DFT-PBEsol run on B3 BeTe, +1% uniaxial strain parallel to [111] finished: compression modulus = 59 GPa [experimental value: unstrained BeTe (F-43m): bulk modulus 66.8 GPa]
DFT-PBE run on ZnGa2Se4 [I-4], on the lattice of ZnGa2S4 finished: harmonic mean of the directional hole effective masses = 0.251 m0